Simulation summary

B3LYP-D4/C-PCM gives the first transition state encountered when aqueous F⁻ breaks the Si-O bond of Si(OH)F<sub>2</sub>-OSiH<sub>3</sub> (a cluster representing SiO<sub>2</sub>) (1 further explicit water, etchant at 1 mol/L, associative path; at this point: Si-F forms) a Si-O distance (bond to the leaving group) of 1.607 Å, a magnitude of the imaginary frequency of 122 cm-1, a Si-F distance (forming bond) of 2.542 Å and an angle between the forming bond and the bond to the leaving group of 79 degrees. B3LYP-D4/C-PCM predicts that the fourth transition state in the aqueous cleavage of the Si-O bond of SiF3-OGe(OH)3 (a cluster model of SiGe's oxide) by acid hydrolysis with H3O⁺ (3 further explicit waters, etchant at 1 mol/L, associative path; at this point: Si-O breaks) has a Si-O distance (bond to the leaving group) of 2.197 Å and a magnitude of the imaginary frequency of 109 cm-1. B3LYP-D4/C-PCM gives the fourth transition state in the aqueous cleavage of the Si-O bond of SiF3-OAs(OH)2 (a cluster model of arsenic-doped oxide) by water (3 further explicit waters, in pure water, associative path; at this point: Si-O breaks) a Si-O distance (bond to the leaving group) of 2.507 Å and a magnitude of the imaginary frequency of 43 cm-1. B3LYP-D4/C-PCM predicts that the second intermediate in the aqueous cleavage of the Si-O bond of Si(OSiH3)2(OH)-OSiH3 (a cluster model of SiO2) by H3PO4 with H3O⁺ (3 further explicit waters, etchant at 1 mol/L, its parts already together, associative path; at this point: adduct) has a Si-O distance (bond to the leaving group) of 1.631 Å. B3LYP-D4/C-PCM predicts that the fifth transition state in the aqueous cleavage of the Si-O bond of Si(NHSiH3)2(OH)-OSiH3 (a cluster model of silicon oxynitride) by H3PO4 (3 further explicit waters, etchant at 1 mol/L, associative path; at this point: Si-O breaks and H transfer) has a Si-O distance (bond to the leaving group) of 2.622 Å and a magnitude of the imaginary frequency of 88 cm-1. ωB97X-D3(BJ) gives the reactant complex of the gas-phase reaction Al(CH3CH(CH3)O)(CH3)2 + Si(CH3)(OSiH3)3 → Al(CH3)3 + Si(OSiH3)3(OCH(CH3)2) (singlet; second reactant: a molecular model of a methyl; surface modeled: a low-k organosilicate) a Si-O distance (bond that the reaction forms) of 1.88 Å and a Si-O Mayer bond order (bond that the reaction forms) of 0.64. B3LYP-D4/C-PCM predicts that the first intermediate in the aqueous cleavage of the Si-O bond of Si(OSiH3)(OH)2-OSiH3 (a cluster model of SiO2) by water (helped by HF) (3 further explicit waters, etchant at 1 mol/L, associative path; at this point: adduct) has a Si-O distance (bond to the leaving group) of 1.713 Å. B3LYP-D4/C-PCM gives the first transition state encountered when aqueous F⁻ breaks the Si-O bond of Si(OSiH<sub>3</sub>)(OH)<sub>2</sub>-OH (a cluster representing SiO<sub>2</sub>) (3 further explicit waters, etchant at 1 mol/L, associative path; at this point: Si-F forms) a Si-O distance (bond to the leaving group) of 1.652 Å, a magnitude of the imaginary frequency of 179 cm-1, a Si-F distance (forming bond) of 2.234 Å and an angle between the forming bond and the bond to the leaving group of 85 degrees. B3LYP-D4/C-PCM gives the second transition state in the aqueous cleavage of the Si-O bond of Si(CH3)2(OSi(CH3)3)-OSi(CH3)3 by OH⁻ (3 further explicit waters, etchant at 1 mol/L, associative path; at this point: Si-O breaks) a Si-O distance (bond to the leaving group) of 2.261 Å and a magnitude of the imaginary frequency of 135 cm-1. B3LYP-D4/C-PCM predicts that the first transition state in the aqueous cleavage of the Si-O bond of Si(OSiH3)2(SiH3)-OSiH3 (a cluster model of silicon's native oxide) by water (3 further explicit waters, in pure water, associative path; at this point: Si-O forms and 2 H transfers) has a Si-O distance (bond to the leaving group) of 1.701 Å, a magnitude of the imaginary frequency of 624 cm-1, a Si-O distance (forming bond) of 1.807 Å and an angle between the forming bond and the bond to the leaving group of 88 degrees. B3LYP-D4/C-PCM predicts that the first transition state in the aqueous cleavage of the Si-O bond of Si(NH2)2(OH)-OSiH3 (a cluster model of silicon oxynitride) by HF with H3O⁺ (3 further explicit waters, etchant at 1 mol/L, its parts already together, associative path; at this point: Si-F forms and 2 H transfers) has a Si-O distance (bond to the leaving group) of 1.623 Å, a magnitude of the imaginary frequency of 233 cm-1, a Si-F distance (forming bond) of 2.261 Å and an angle between the forming bond and the bond to the leaving group of 82 degrees. B3LYP-D4/C-PCM gives the intermediate in the aqueous cleavage of the Si-O bond of Si(OH)3-OSi(OH)3 (a cluster model of SiO2) by HF2⁻ (6 further explicit waters, etchant at 1 mol/L, associative path; at this point: adduct) a Si-O distance (bond to the leaving group) of 1.717 Å, a Si-F distance (new bond) of 1.753 Å and an angle between the new bond and the bond to the leaving group of 179 degrees. B3LYP-D4/C-PCM gives the first transition state in the aqueous cleavage of the Si-O bond of Si(CH3)(OH)2-OSi(OH)3 (a cluster model of a low-k organosilicate) by water (3 further explicit waters, in pure water, associative path; at this point: Si-O forms and 2 H transfers) a Si-O distance (bond to the leaving group) of 1.690 Å, a magnitude of the imaginary frequency of 625 cm-1, a Si-O distance (forming bond) of 1.813 Å and an angle between the forming bond and the bond to the leaving group of 86 degrees. B3LYP-D4/C-PCM predicts that the second saddle point on the path by which water, aided by HF, cleaves the Si–O bond of the SiO<sub>2</sub> model compound Si(OH)<sub>2</sub>F-OSiH<sub>3</sub> in aqueous solution (3 further explicit waters, etchant at 1 mol/L, associative path; at this point: H transfer) has a Si-O distance (bond to the leaving group) of 1.837 Å and a magnitude of the imaginary frequency of 342 cm-1. ωB97X-D3(BJ) predicts that gaseous SiOBr⁺ (singlet, cation of: bromooxosilicon) has a Si-O distance of 1.487 Å, a Si-Br distance of 2.067 Å and a Br-Si-O angle of 180 degrees. B3LYP-D4/C-PCM gives the second transition state in the aqueous cleavage of the Si-O bond of SiF3-OSi(OH)3 (a cluster model of SiO2) by HF with acetic acid (3 further explicit waters, etchant at 1 mol/L, its parts already together, associative path; at this point: Si-O forms) a Si-O distance (bond to the leaving group) of 1.658 Å, a magnitude of the imaginary frequency of 70 cm-1, a Si-O distance (forming bond) of 2.752 Å and an angle between the forming bond and the bond to the leaving group of 75 degrees. B3LYP-D4/C-PCM predicts that the second transition state in the aqueous cleavage of the Si-O bond of Si(OH)2F-OSiH3 (a cluster model of SiO2) by water (helped by NH4⁺) (3 further explicit waters, etchant at 1 mol/L, associative path; at this point: H transfer) has a Si-O distance (bond to the leaving group) of 1.659 Å and a magnitude of the imaginary frequency of 517 cm-1. B3LYP-D4/C-PCM predicts that the second intermediate in the aqueous cleavage of the Si-O bond of SiH(OH)2-OSiH3 (a cluster model of hydrogen silsesquioxane) by H3PO4 (3 further explicit waters, etchant at 1 mol/L, associative path; at this point: adduct) has a Si-O distance (bond to the leaving group) of 1.971 Å. B3LYP-D4/C-PCM gives the second intermediate in the aqueous cleavage of the Si-O bond of Si(OSiH3)2(OH)-OSiH3 (a cluster model of SiO2) by HF with acetic acid (3 further explicit waters, etchant at 1 mol/L, its parts already together, associative path; at this point: adduct) a Si-O distance (bond to the leaving group) of 1.865 Å, a Si-F distance (new bond) of 1.707 Å and an angle between the new bond and the bond to the leaving group of 177 degrees. B3LYP-D4/C-PCM predicts that the second transition state in the aqueous cleavage of the Si-O bond of Si(OH)2-O in the ring Si(OH)2O(SiH2O)2 (a cluster model of strained SiO2) by H3PO4 (3 further explicit waters, etchant at 1 mol/L, associative path; at this point: H transfer) has a Si-O distance (bond to the leaving group) of 1.727 Å and a magnitude of the imaginary frequency of 465 cm-1. B3LYP-D4/C-PCM predicts that the intermediate in the aqueous cleavage of the Si-O bond of Si(CH3)(OH)2-OSiH3 (a cluster model of a low-k organosilicate) by water (helped by H3PO4) (3 further explicit waters, etchant at 1 mol/L, associative path; at this point: adduct) has a Si-O distance (bond to the leaving group) of 1.745 Å. B3LYP-D4/C-PCM gives the second transition state in the aqueous cleavage of the Si-O bond of Si(OSi(OH)3)F2-OSi(OH)3 (a cluster model of SiO2) by OH⁻ (3 further explicit waters, etchant at 1 mol/L, associative path; at this point: Si-O breaks) a Si-O distance (bond to the leaving group) of 2.338 Å and a magnitude of the imaginary frequency of 137 cm-1. B3LYP-D4/C-PCM gives the third intermediate in the aqueous cleavage of the Si-O bond of SiF3-OSi(OH)3 (a cluster model of SiO2) by HF2⁻ with NH4⁺ (3 further explicit waters, etchant at 1 mol/L, its parts already together, associative path; at this point: adduct) a Si-O distance (bond to the leaving group) of 1.933 Å. ωB97X-D3(BJ) gives gaseous SiO2⁻ (doublet, anion of: silicon dioxide) a Si-O distance (center to ligand) of 1.552 Å and a O-Si-O angle of 138 degrees. B3LYP-D4/C-PCM predicts that the third transition state for cleavage of the Si–O bond in the SiO<sub>2</sub> cluster model Si(OSiH<sub>3</sub>)<sub>2</sub>(OH)-OSiH<sub>3</sub> by NH<sub>2</sub>O⁻ in aqueous solution (3 further explicit waters, etchant at 1 mol/L, associative path; at this point: Si-O breaks and H transfer) has a Si-O distance (bond to the leaving group) of 1.735 Å and a magnitude of the imaginary frequency of 905 cm-1. B3LYP-D4/C-PCM predicts that the intermediate in the aqueous cleavage of the Si-O bond of Si(CH2NH2)(OH)2-OSiH3 (a cluster model of a low-k film or a silane's monolayer) by acid hydrolysis with H3O⁺ (3 further explicit waters, etchant at 1 mol/L, associative path; at this point: adduct) has a Si-O distance (bond to the leaving group) of 1.777 Å. B3LYP-D4/C-PCM predicts that the first transition state in the aqueous cleavage of the Si-O bond of Si(OH)F2-OSiH3 (a cluster model of SiO2) by H2O2 (keeping its O-O bond) (3 further explicit waters, etchant at 1 mol/L, associative path; at this point: Si-O forms and H transfer) has a Si-O distance (bond to the leaving group) of 1.662 Å, a magnitude of the imaginary frequency of 419 cm-1, a Si-O distance (forming bond) of 1.899 Å and an angle between the forming bond and the bond to the leaving group of 91 degrees. B3LYP-D4/C-PCM predicts that the third intermediate in the aqueous cleavage of the Si-O bond of Si(OH)3-OSiH3 (a cluster model of SiO2) by water (helped by acetic acid) (3 further explicit waters, etchant at 1 mol/L, associative path; at this point: adduct) has a Si-O distance (bond to the leaving group) of 2.007 Å. B3LYP-D4/C-PCM gives the second transition state in the aqueous cleavage of the Si-O bond of SiH2(OSiH3)-OSiH3 (a cluster model of hydrogen silsesquioxane) by water (3 further explicit waters, in pure water, associative path; at this point: H transfer) a Si-O distance (bond to the leaving group) of 1.774 Å and a magnitude of the imaginary frequency of 448 cm-1. B3LYP-D4/C-PCM predicts that the second intermediate in the aqueous cleavage of the Si-O bond of SiF3-OSO2OH (a cluster model of SiO2 in sulfuric acid) by F⁻ (3 further explicit waters, etchant at 1 mol/L, associative path; at this point: adduct) has a Si-O distance (bond to the leaving group) of 1.806 Å. B3LYP-D4/C-PCM predicts that the second transition state in the aqueous cleavage of the Si-O bond of Si(OH)F2-OSiH3 (a cluster model of SiO2) by H2O2 (keeping its O-O bond) (3 further explicit waters, etchant at 1 mol/L, associative path; at this point: H transfer) has a Si-O distance (bond to the leaving group) of 1.850 Å and a magnitude of the imaginary frequency of 458 cm-1. B3LYP-D4/C-PCM predicts that the intermediate in the aqueous cleavage of the Si-O bond of Si(OH)3-OH by NH2O⁻ (3 further explicit waters, etchant at 1 mol/L, associative path; at this point: adduct) has a Si-O distance (bond to the leaving group) of 1.743 Å.